Formula & Symmetry & Case & Functional & Remark & Result \\
\hline
AsCuK$_2$PRb$_3$ & #160 & - & GAM & doubtful & harmonic mean of the directional hole effective masses 1.332 m₀ \\
AuPdTi$_6$ & #200 & $\mathrm{In_{Pd}}$ defect, 1 in 4 & TM & doubtful: it includes the strain energy of another functional's geometry & energy of substitution 0.33 eV \\
Ga$_2$PSb & - & (010) thin film, about 7 Å thick ({11-20} on the underlying hexagonal axes) & DFT (PBEsol) & - & work function φ 4.58 eV \\
Al$_3$N$_8$Sc$_5$ & #10 & $\mathrm{Hg_{Al}}$ defect (site 1 of 2), 1 in 6 & DD-RSH-CAM & doubtful & net magnetic moment of the simulation cell (spin only) 0.500 Bohr magnetons; largest on-site spin moment 0.123 Bohr magnetons \\